DFT (r2SCAN) run on (001) orthorhombic AlFeMn2 surface [Imm2] finished: surface energy = 1.96 J m-2
HSE06+D3 run on monoclinic silicon ditelluride (SiTe2) [P21/c] finished: formation enthalpy = -0.05 eV per atom
DFT (r2SCAN) run on YAl4 [Imma] finished: formation enthalpy = -0.36 eV per atom
DFT (r2SCAN) run on (11-1) monoclinic Sn2Sr6O surface [P21/c] (remark: may be polar) finished: surface energy = 0.61 J m-2
DFT (r2SCAN) run on monoclinic BaCaO4 [C2/m] finished: cell volume per atom = 14.3 Å^3/atom
DFT (r2SCAN) run on β-monocalcium silicate [P-1], neutral O vacancy, in the oxygen-rich limit finished: defect formation enthalpy ΔHf = 5.88 eV
DFT (r2SCAN) run on orthorhombic Al9Ir3Lu2 [Cmcm] finished: mean E_vac for a set of vacancies = 2.37 eV
DFT (r2SCAN) run on hexagonal MoTaC2 [P63/mmc] finished: calculated band-gap energy = 0.00 eV
r²SCAN+rVV10, against HSE06's band edges run on BaLaH2OCl [P4/nmm], K on Ba's site finished: donor level below the CBM = 2.04 eV, energy of the defect's acceptor level (E_VBM = 0) = 2.13 eV, min(ET − EV, EC − ET) for the deepest defect level = 2.04 eV
DFT (r2SCAN) run on orthorhombic K3Nb3O12B2 [Pmc21] finished: theoretical density = 3.82 g/cc, ΔE vs. competing phases = -10 meV atom⁻¹, cohesive energy of the solid = 6.16 eV per atom
the study of a defect (r²SCAN+rVV10, against HSE06's band edges) run on kesterite-type CZGSe, H interstitial finished: defect formation energy at mid-gap under the most favorable growth conditions = 1.81 eV
band alignment (HSE06, as a correction to r²SCAN+rVV10) run on (011) monoclinic NaRbTeO3 surface [P21/c], against: Si finished: CBO vs Si (HSE06, most stable facet) = 3.70 eV, VBO relative to Si (HSE06, lowest-energy facet, positive for a VBM below that of Si) = 0.00 eV, minimum band offset relative to silicon (HSE06) = 0.00 eV